We ran r2SCAN on Fe<sub>2</sub>Rh<sub>3</sub>Si in P4/mmm, #123 and found that its crystal density is 9.46 g/cm^3, its E<sub>hull</sub> (compound itself excluded from the hull) is 70 meV/atom, its atomization energy per atom is 5.47 eV/atom and its electronic density of states at the Fermi level N(E<sub>F</sub>) is 0.48 per eV per atom.
We ran r2SCAN on TiGe2N4 in Pnma and found that its crystal density is 4.85 g/cm^3, its E<sub>hull</sub> (compound itself excluded from the hull) is 52 meV/atom and its atomization energy per atom is 5.14 eV/atom.
We ran r2SCAN on Cs<sub>2</sub>PtI<sub>4</sub>Cl<sub>2</sub> in P4<sub>2</sub>/mnm, #136 and found that its crystal density is 4.83 g/cm^3, its E<sub>hull</sub> (compound itself excluded from the hull) is 20 meV/atom and its atomization energy per atom is 2.77 eV/atom.
We ran r2SCAN+U+rVV10 on FeZrF7 in Immm and found that its crystal density is 4.11 g/cm^3 and its E<sub>hull</sub> (compound itself excluded from the hull) is 15 meV/atom.
When Mo<sub>3</sub>N<sub>4</sub> in Pbcm, #57 is calculated with r2SCAN, the crystal density is 7.51 g/cm^3, the atomization energy per atom is 5.67 eV/atom and the electronic density of states at the Fermi level N(E<sub>F</sub>) is 0.02 per eV per atom.
When BaGa<sub>2</sub>GeTe<sub>5</sub> in Ima2, #46 is calculated with r2SCAN+rVV10, the crystal density is 5.49 g/cm^3, the E<sub>hull</sub> (compound itself excluded from the hull) is 25 meV/atom and the atomization energy per atom is 3.48 eV/atom.
We ran r2SCAN on Cu<sub>4</sub>Si<sub>3</sub> in R-3m, #166 and found that its crystal density is 5.63 g/cm^3, its E<sub>hull</sub> (compound itself excluded from the hull) is 167 meV/atom, its atomization energy per atom is 4.12 eV/atom and its electronic density of states at the Fermi level N(E<sub>F</sub>) is 0.18 per eV per atom.
We ran r2SCAN+rVV10 on GeSiN<sub>2</sub>S in R-3m, #166 and found that its crystal density is 4.20 g/cm^3, its E<sub>hull</sub> (compound itself excluded from the hull) is 307 meV/atom and its atomization energy per atom is 4.80 eV/atom.
When WMoN4 in F-43m is calculated with r2SCAN, the crystal density is 3.65 g/cm^3 and the atomization energy per atom is 5.66 eV/atom.
When LaMnSi in P4/nmm is calculated with r2SCAN, the crystal density is 5.54 g/cm^3, the E<sub>hull</sub> (compound itself excluded from the hull) is -43 meV/atom and the atomization energy per atom is 4.55 eV/atom.
We ran r2SCAN on ordered Mg<sub>0.5</sub>Zn<sub>0.5</sub>Te in I-42d, #122 and found that its crystal density is 4.60 g/cm^3, its E<sub>hull</sub> (compound itself excluded from the hull) is 14 meV/atom and its atomization energy per atom is 2.73 eV/atom.
When Ba<sub>2</sub>CuTaO<sub>6</sub> in Fm-3m, #225 is calculated with r2SCAN+U, the crystal density is 7.78 g/cm^3 and the E<sub>hull</sub> (compound itself excluded from the hull) is 52 meV/atom.
We ran r2SCAN+rVV10 on MgScCl<sub>4</sub> in P3m1, #156 and found that its crystal density is 2.65 g/cm^3, its E<sub>hull</sub> (compound itself excluded from the hull) is 6 meV/atom and its atomization energy per atom is 4.11 eV/atom.
We ran r2SCAN on La<sub>2</sub>ZrO<sub>5</sub> in Pmmn, #59 and found that its crystal density is 5.76 g/cm^3, its E<sub>hull</sub> (compound itself excluded from the hull) is 116 meV/atom and its atomization energy per atom is 7.12 eV/atom.
When ZrTi<sub>2</sub>O<sub>5</sub> in P2/c, #13 is calculated with r2SCAN+U, the crystal density is 4.90 g/cm^3 and the E<sub>hull</sub> (compound itself excluded from the hull) is 32 meV/atom.
We ran r2SCAN+D4 on As<sub>2</sub>Te<sub>3</sub> (arsenic(III) telluride) in Cmc2<sub>1</sub>, #36 and found that its crystal density is 4.98 g/cm^3 and its E<sub>hull</sub> (compound itself excluded from the hull) is 74 meV/atom. In experiments on As2Te3 (monoclinic, C2/m), the density is 6.25 g/cm³.